PBEsol gives Pca2₁ ZrO$_2$ with 6.25% Ca on cation sites, compensated by vacancies on 3.12% of O sites ((001) film at 0% biaxial strain, one quasi-random Zr30Ca2O62 cell, single domain, axis 1 the long one and 3 along the polarization as counted from fluorite) (remark: not checked against measurements; the polar phase is strongly distorted) an elastic stiffness C$_{11}$ of 325 GPa, an elastic stiffness C$_{22}$ of 393 GPa, an elastic stiffness C$_{33}$ of 388 GPa, an elastic stiffness C$_{23}$ of 133 GPa, an elastic stiffness C$_{13}$ of 110 GPa and an elastic stiffness C$_{12}$ of 130 GPa.

r2SCAN+rVV10 predicts that polar orthorhombic (Pca21) ZrO2 with Pr on 12.5% of the cation sites and compensating vacancies on 3.12% of the O sites (stress-free, one quasi-random Zr28Pr4O62 cell, single domain, axis 1 the long one and 3 along the polarization as counted from fluorite) (remark: not checked against measurements; the polar phase is strongly distorted) has an elastic stiffness C$_{11}$ of 310 GPa, an elastic stiffness C$_{22}$ of 387 GPa, an elastic stiffness C$_{33}$ of 372 GPa, an elastic stiffness C$_{23}$ of 137 GPa, an elastic stiffness C$_{13}$ of 100 GPa and an elastic stiffness C$_{12}$ of 124 GPa.

r2SCAN+rVV10 predicts that polar orthorhombic (Pca21) HfO2 with Y on 3.12% of the cation sites and H on 1.56% of the anion sites (stress-free, one quasi-random Hf31YO63H cell, single domain, axis 1 the long one and 3 along the polarization as counted from fluorite) (remark: not checked against measurements) has an elastic stiffness C$_{11}$ of 403 GPa, an elastic stiffness C$_{22}$ of 412 GPa, an elastic stiffness C$_{33}$ of 401 GPa, an elastic stiffness C$_{23}$ of 133 GPa, an elastic stiffness C$_{13}$ of 119 GPa and an elastic stiffness C$_{12}$ of 156 GPa.

r2SCAN predicts that polar orthorhombic HfO$_2$ with Sn substituting for 6.25% of the cations ((001) film at 0% biaxial strain, one quasi-random Hf30Sn2O64 cell, single domain, axis 1 the long one and 3 along the polarization as counted from fluorite) (remark: not checked against measurements) has an elastic stiffness C$_{11}$ of 337 GPa, an elastic stiffness C$_{22}$ of 408 GPa, an elastic stiffness C$_{33}$ of 399 GPa, an elastic stiffness C$_{23}$ of 126 GPa, an elastic stiffness C$_{13}$ of 86 GPa and an elastic stiffness C$_{12}$ of 128 GPa.

PBEsol gives wurtzite ZnO with Li on 4.17% of the cation sites and compensating vacancies on 2.08% of the O sites (stress-free, one quasi-random Zn46Li2O47 cell, single domain) (remark: not checked against measurements) an elastic stiffness C$_{11}$ of 187 GPa, an elastic stiffness C$_{12}$ of 114 GPa, an elastic stiffness C$_{13}$ of 100 GPa, an elastic stiffness C$_{33}$ of 196 GPa and an elastic stiffness C$_{44}$ of 33 GPa.

LDA gives Mg,Nb-codoped polar orthorhombic Hf$_{0.5}$Zr$_{0.5}$O$_2$ (Pca2₁) with 6.25% Mg and 12.5% Nb on the cation sites (stress-free, one quasi-random Hf13Zr13Nb4Mg2O64 cell, single domain, axis 1 the long one and 3 along the polarization as counted from fluorite) (remark: not checked against measurements) an elastic stiffness C$_{11}$ of 385 GPa, an elastic stiffness C$_{22}$ of 385 GPa, an elastic stiffness C$_{33}$ of 374 GPa, an elastic stiffness C$_{23}$ of 129 GPa, an elastic stiffness C$_{13}$ of 116 GPa and an elastic stiffness C$_{12}$ of 154 GPa.

r2SCAN+rVV10 gives polar orthorhombic (Pca21) HfO2 with La on 12.5% of the cation sites and compensating vacancies on 3.12% of the O sites, with the dopants filling adjacent cation planes in turn, normal to the polar phase's a axis (stress-free, Hf28La4O62 cell, single domain, axis 1 the long one and 3 along the polarization as counted from fluorite) (remark: not checked against measurements) an elastic stiffness C$_{11}$ of 353 GPa, an elastic stiffness C$_{22}$ of 376 GPa, an elastic stiffness C$_{33}$ of 373 GPa, an elastic stiffness C$_{23}$ of 133 GPa, an elastic stiffness C$_{13}$ of 118 GPa and an elastic stiffness C$_{12}$ of 146 GPa.

HSE06 gives C-substituted o-Hf$_{0.5}$Zr$_{0.5}$O$_2$ (Pca2₁, polar) with C on 3.12% of anion sites and compensating vacancies on 3.12% of O sites (stress-free, one quasi-random Hf16Zr16C2O60 cell, single domain, axis 1 the long one and 3 along the polarization as counted from fluorite) (remark: not checked against measurements) an elastic stiffness C$_{11}$ of 355 GPa, an elastic stiffness C$_{22}$ of 414 GPa, an elastic stiffness C$_{33}$ of 414 GPa, an elastic stiffness C$_{23}$ of 137 GPa, an elastic stiffness C$_{13}$ of 107 GPa and an elastic stiffness C$_{12}$ of 136 GPa.

PBEsol gives HfO$_2$ (polar orthorhombic, No. 29) doped with Al on 6.25% of cation sites and H on 3.12% of anion sites (stress-free, one quasi-random Hf30Al2O62H2 cell, single domain, axis 1 the long one and 3 along the polarization as counted from fluorite) (remark: not checked against measurements) an elastic stiffness C$_{11}$ of 355 GPa, an elastic stiffness C$_{22}$ of 377 GPa, an elastic stiffness C$_{33}$ of 366 GPa, an elastic stiffness C$_{23}$ of 126 GPa, an elastic stiffness C$_{13}$ of 109 GPa and an elastic stiffness C$_{12}$ of 139 GPa.

PBEsol predicts that Pca2₁ ZrO$_2$ with 18.8% Tb on cation sites, compensated by vacancies on 4.69% of O sites (stress-free, one quasi-random Zr26Tb6O61 cell, single domain, axis 1 the long one and 3 along the polarization as counted from fluorite) (remark: not checked against measurements; the polar phase is strongly distorted; a more distorted form of the stress-free polar phase is lower) has an elastic stiffness C$_{11}$ of 300 GPa, an elastic stiffness C$_{22}$ of 360 GPa, an elastic stiffness C$_{33}$ of 360 GPa, an elastic stiffness C$_{23}$ of 129 GPa, an elastic stiffness C$_{13}$ of 102 GPa and an elastic stiffness C$_{12}$ of 124 GPa.

r2SCAN+rVV10 gives Y,V-codoped polar orthorhombic HfO$_2$ (Pca2₁) with 6.25% Y and 6.25% V on the cation sites (stress-free, one quasi-random Hf28Y2V2O64 cell, single domain, axis 1 the long one and 3 along the polarization as counted from fluorite) (remark: not checked against measurements) an elastic stiffness C$_{11}$ of 302 GPa, an elastic stiffness C$_{22}$ of 370 GPa, an elastic stiffness C$_{33}$ of 380 GPa, an elastic stiffness C$_{23}$ of 125 GPa, an elastic stiffness C$_{13}$ of 98 GPa and an elastic stiffness C$_{12}$ of 108 GPa.

LDA predicts that polar orthorhombic Hf$_{0.75}$Zr$_{0.25}$O$_2$ with Ti substituting for 3.12% of the cations (stress-free, one quasi-random Hf23Zr8TiO64 cell, single domain, axis 1 the long one and 3 along the polarization as counted from fluorite) (remark: not checked against measurements) has an elastic stiffness C$_{11}$ of 417 GPa, an elastic stiffness C$_{22}$ of 411 GPa, an elastic stiffness C$_{33}$ of 393 GPa, an elastic stiffness C$_{23}$ of 137 GPa, an elastic stiffness C$_{13}$ of 129 GPa and an elastic stiffness C$_{12}$ of 167 GPa.

LDA gives Pca2₁ HfO$_2$ with 18.8% Eu on cation sites, compensated by vacancies on 4.69% of O sites (stress-free, one quasi-random Hf26Eu6O61 cell, single domain, axis 1 the long one and 3 along the polarization as counted from fluorite) (remark: not checked against measurements; the polar phase is strongly distorted; a more distorted form of the stress-free polar phase is lower) an elastic stiffness C$_{11}$ of 351 GPa, an elastic stiffness C$_{22}$ of 378 GPa, an elastic stiffness C$_{33}$ of 365 GPa, an elastic stiffness C$_{23}$ of 132 GPa, an elastic stiffness C$_{13}$ of 120 GPa and an elastic stiffness C$_{12}$ of 147 GPa.

PBEsol predicts that Sc,W-codoped polar orthorhombic ZrO$_2$ (Pca2₁) with 6.25% Sc and 3.12% W on the cation sites (stress-free, one quasi-random Zr29Sc2WO64 cell, single domain, axis 1 the long one and 3 along the polarization as counted from fluorite) (remark: not checked against measurements) has an elastic stiffness C$_{11}$ of 344 GPa, an elastic stiffness C$_{22}$ of 366 GPa, an elastic stiffness C$_{33}$ of 357 GPa, an elastic stiffness C$_{23}$ of 121 GPa, an elastic stiffness C$_{13}$ of 103 GPa and an elastic stiffness C$_{12}$ of 135 GPa.

r2SCAN+rVV10 gives polar orthorhombic HfO$_2$ doped with 3.12% Sr (cation-site basis) with both compensating (1.56%) and uncompensated (3.12%) vacancies on the O sites (stress-free, one quasi-random Hf31SrO61 cell, single domain, axis 1 the long one and 3 along the polarization as counted from fluorite) (remark: not checked against measurements) an elastic stiffness C$_{11}$ of 373 GPa, an elastic stiffness C$_{22}$ of 376 GPa, an elastic stiffness C$_{33}$ of 369 GPa, an elastic stiffness C$_{23}$ of 125 GPa, an elastic stiffness C$_{13}$ of 114 GPa and an elastic stiffness C$_{12}$ of 146 GPa.

LDA gives wurtzite GaN alloyed with Li and Ta at 4.17% and 4.17% of the cation sites, respectively (stress-free, one quasi-random Ga44Li2Ta2N48 cell, single domain) (remark: not checked against measurements) an elastic stiffness C$_{11}$ of 336 GPa, an elastic stiffness C$_{12}$ of 133 GPa, an elastic stiffness C$_{13}$ of 101 GPa, an elastic stiffness C$_{33}$ of 362 GPa and an elastic stiffness C$_{44}$ of 88 GPa.

LDA predicts that 6.25 cat% La-doped polar orthorhombic HfO$_2$ (Pca21) with charge-compensating vacancies on 1.56% of the oxygen sites and dopants sequentially filling neighboring cation layers perpendicular to the c axis (stress-free, Hf30La2O63 cell, single domain, axis 1 the long one and 3 along the polarization as counted from fluorite) (remark: not checked against measurements) has an elastic stiffness C$_{11}$ of 395 GPa, an elastic stiffness C$_{22}$ of 387 GPa, an elastic stiffness C$_{33}$ of 365 GPa, an elastic stiffness C$_{23}$ of 131 GPa, an elastic stiffness C$_{13}$ of 122 GPa and an elastic stiffness C$_{12}$ of 163 GPa.

r2SCAN+rVV10 gives Hf$_{0.5}$Zr$_{0.5}$O$_2$ (polar orthorhombic, No. 29) doped with Sc on 6.25% of cation sites and Cl on 3.12% of anion sites (stress-free, one quasi-random Hf15Zr15Sc2O62Cl2 cell, single domain, axis 1 the long one and 3 along the polarization as counted from fluorite) (remark: not checked against measurements) an elastic stiffness C$_{11}$ of 374 GPa, an elastic stiffness C$_{22}$ of 377 GPa, an elastic stiffness C$_{33}$ of 359 GPa, an elastic stiffness C$_{23}$ of 119 GPa, an elastic stiffness C$_{13}$ of 101 GPa and an elastic stiffness C$_{12}$ of 145 GPa.

r2SCAN predicts that Zn,W-codoped polar orthorhombic Hf$_{0.5}$Zr$_{0.5}$O$_2$ (Pca2₁) with 3.12% Zn and 3.12% W on the cation sites (stress-free, one quasi-random Hf15Zr15ZnWO64 cell, single domain, axis 1 the long one and 3 along the polarization as counted from fluorite) (remark: not checked against measurements) has an elastic stiffness C$_{11}$ of 320 GPa, an elastic stiffness C$_{22}$ of 384 GPa, an elastic stiffness C$_{33}$ of 378 GPa, an elastic stiffness C$_{23}$ of 123 GPa, an elastic stiffness C$_{13}$ of 90 GPa and an elastic stiffness C$_{12}$ of 122 GPa.

r2SCAN+rVV10 gives wurtzite GaN alloyed with Mg and Si at 8.33% and 8.33% of the cation sites, respectively ((0001) film at +2% biaxial strain, one quasi-random Ga40Mg4Si4N48 cell, single domain) (remark: not checked against measurements) an elastic stiffness C$_{11}$ of 317 GPa, an elastic stiffness C$_{12}$ of 103 GPa, an elastic stiffness C$_{13}$ of 91 GPa, an elastic stiffness C$_{33}$ of 340 GPa and an elastic stiffness C$_{44}$ of 98 GPa.

LDA predicts that wurtzite GaN with 8.33% of the anions replaced by P (stress-free, Ga48P4N44 cell, single domain) (remark: not checked against measurements) has an elastic stiffness C$_{11}$ of 334 GPa, an elastic stiffness C$_{12}$ of 127 GPa, an elastic stiffness C$_{13}$ of 93 GPa, an elastic stiffness C$_{33}$ of 378 GPa and an elastic stiffness C$_{44}$ of 88 GPa.

LDA gives orthorhombic Pca2_1 HfO$_2$ with La and Si on 12.5% and 6.25% of the cation sites and compensating V_O on 3.12% of the O sites (stress-free, one quasi-random Hf26La4Si2O62 cell, single domain, axis 1 the long one and 3 along the polarization as counted from fluorite) (remark: not checked against measurements) an elastic stiffness C$_{11}$ of 304 GPa, an elastic stiffness C$_{22}$ of 351 GPa, an elastic stiffness C$_{33}$ of 338 GPa, an elastic stiffness C$_{23}$ of 136 GPa, an elastic stiffness C$_{13}$ of 111 GPa and an elastic stiffness C$_{12}$ of 141 GPa.